Calculated properties

| Compound | Space group | Case | Method | Result |
|---|---|---|---|---|
| hexagonal Al3InSe4 | P6_3mc | in the unit cell of InAl3Te4 | B1WC | theoretical direct band gap 1.334 eV; median of the optical transition energies 5.446 eV |
| orthorhombic BiAuCs2 | Cmcm | (100) biaxial strain, ε = -3% | r²SCAN | effective mass of electrons 0.58 mₑ |
| rhombohedral PuO | R-3m | under uniaxial strain of +1.6% in the [1-100] direction | GGA-PBEsol | net magnetic moment μ 0.00 μB/atom |
| tetragonal Ag2CoSc3 | P4/mmm | - | PBEsol+DMFT | maximum dynamically screened moment of a d shell in the paramagnetic state 0.345 Bohr magnetons; max. instantaneous d moment 1.462 Bohr magnetons; mass enhancement factor 1.219 |
| Fe2PtPd3Ir2 | Pmmm | - | GGA-PBEsol | mean density of states in a window of roughly ±0.2 eV centred on E_F 1.118 states/eV per atom; degree of spin polarisation around E_F -11.61 %; largest local spin magnetic moment μ_spin 3.082 Bohr magnetons; E_MCA (positive: easy axis, negative: easy plane) 0.605 meV atom⁻¹; K_u 7.006 MJ/m³; orbital part of the moment on the most strongly magnetic element 0.078 Bohr magnetons |
| Nb2SSeTe2 | P3m1 | +0.5% biaxial strain in the (0001) plane | rVV10 | volume per atom 25.1 Å³ per atom |
| monoclinic Zn4S2SeTe | Pm | (001) biaxial strain, ε = -0.8% | r²SCAN | effective mass of electrons 0.18 mₑ |
| cubic SnTi3 | Pm-3m | (001) biaxial strain, ε = +1.6% | DFT-LDA | average v_F 1.987 10⁵ m/s; ΔE vs. the undeformed cell 0.118 meV atom⁻¹; average of the two in-plane principal stresses (tension taken as positive) 0.239 GPa |